Calculated properties

Cd(NH$_3$)$_2$Cl$_2$ (C2/m, No. 12) was studied in the Bethe-Salpeter equation (on r²SCAN's bands), where its E(S$_1$) − E(T$_1$) equals 368.9 meV, its BSE binding energy of the lowest singlet exciton equals 0.601 eV and its splitting between the lowest singlet and the lowest bright exciton equals 372 meV. Within the Bethe-Salpeter equation (on r²SCAN's bands), HgCl$_2$ (Pnma, No. 62) is found to have an E(S$_1$) − E(T$_1$) of 342.3 meV, a BSE binding energy of the lowest singlet exciton of 0.685 eV and a splitting between the lowest singlet and the lowest bright exciton of 359 meV. Within the Bethe-Salpeter equation (on r²SCAN's bands), Sn(NH$_2$)$_2$F$_2$ (C2/m, No. 12) is found to have an E(S$_1$) − E(T$_1$) of 216.8 meV, a BSE binding energy of the lowest singlet exciton of 0.831 eV and a splitting between the lowest singlet and the lowest bright exciton of 663 meV. Within the Bethe-Salpeter equation (on r²SCAN's bands), K3RhH4F10 (P1) is found to have an E(S$_1$) − E(T$_1$) of 595.8 meV, a BSE binding energy of the lowest singlet exciton of 5.002 eV and an offset above S$_1$ of the lowest singlet exciton that is not optically dark of 4201 meV. Within the Bethe-Salpeter equation (on r²SCAN's bands), KMgHF$_2$ (P4mm, No. 99) is found to have an E(S$_1$) − E(T$_1$) of 436.7 meV and a BSE binding energy of the lowest singlet exciton of 0.782 eV. Within the Bethe-Salpeter equation (on r²SCAN's bands), double perovskite Ca$_2$TiSiO$_6$ is found to have an E(S$_1$) − E(T$_1$) of 111.7 meV and a BSE binding energy of the lowest singlet exciton of 0.720 eV.